Calculated properties

gaseous PbMe, name: methyllead by binary-encounter-Bethe (BEB) theory on G0W0 levels//ωB97X-D3(BJ) (remark: not checked against measurements; too low, as an outer core shell is left out) → total electron-impact ionization cross section at 8 eV 0.578 Å², total electron-impact ionization cross section at 10 eV 1.51 Å², total electron-impact ionization cross section at 12 eV 2.46 Å², total electron-impact ionization cross section at 15 eV 3.68 Å², total electron-impact ionization cross section at 20 eV 5.69 Å², total electron-impact ionization cross section at 30 eV 7.85 Å²
clean InAs(001)-β2(2×4), reaction PH2C(CH3)3(g) → PHC(CH3)3* + H* (dissociative adsorption; PHC(CH3)3 goes to the In atom and H to the As atom) at a threefold atom at the trench's edge and the dimer atom that it bears (bare In and bare As), 2.96 nm² cell by transition-state theory on r²SCAN+rVV10 (remark: this method missed its lab check on barriers) → log10 of the rate constant of crossing the barrier in s⁻¹ (from the adsorbed state, 400 °C) 4.0, log10 of the rate constant of crossing the barrier in s⁻¹ (from the adsorbed state, 550 °C) 5.6, log10 of the rate constant of crossing the barrier in s⁻¹ (from the adsorbed state, 700 °C) 6.8
bixbyite In2O3 in Ia-3, C on O's site next to Sn on In's site, charge 0, C1 symmetry by r²SCAN → bond length C-Sn (at the defect) 2.117 Å, net spin moment 1 μB
CH3CHOH adsorbate on Mo(110) precovered with ethylcyclopentadienyl at an areal density of 2.3 nm⁻², 1.75 nm² cell by rev-vdW-DF2 → O-H bond length within the adsorbate 0.98 Å
adsorbed SiH3CH3 on CoSi(100) (mixed Co/Si termination, CH2CHCH2 precoverage 3.4 nm⁻²), 1.17 nm² cell by rev-vdW-DF2 (remark: this method missed its lab check on clean surfaces; the layer rearranges into a higher form than its reference, and a lower one may exist) → adsorption energy (negative if bound) -0.70 eV
alpha-quartz SiO2 in P3221, pair made of a C dopant on an O site and a P dopant on a Si site (C_O–P_Si), net spin 1 μB at charge 0 and 0 μB at charge -1 by HISS (remark: this method missed its lab check) → transition level above valence band (0/-1) 5.92 eV, transition level below conduction band (0/-1) 3.06 eV
slab of orthorhombic Hf0.5Zr0.5O2 between the (001) faces of two tungsten electrodes, with a further 6.0 O atoms per square nanometre, O atom (bonded to 1 Zr at 2.12 Å, 2 W at 2.15 to 2.17 Å and 1 La at 2.53 Å; bonded to the added La; 1.5 Å outside the electrode's outer plane that the polarization points towards) at La on Zr's site (2.7 Å into the orthorhombic Hf0.5Zr0.5O2 from the electrode's outer plane that the polarization points towards) in a stack by r²SCAN ΔSCF (remark: atoms' shifts narrowly missed their lab check; one small model of the interface; the stack has a lower, rebuilt form; includes a wider rearrangement of the stack; the shift's zero is unsure by a few tenths of an eV) → core-level O 1s binding-energy shift (relative to the mean line 3 to 5.5 Å from the metal in the orthorhombic Hf0.5Zr0.5O2 without the defect) -0.03 eV
Ho-doped tetragonal (P42/nmc) HfO2 with Ho on 6.25% of cation sites and compensating vacancies on 1.56% of O sites, stress-free, one quasi-random Hf30Ho2O63 cell by LDA (remark: not checked against measurements) → mean optical permittivity 5.17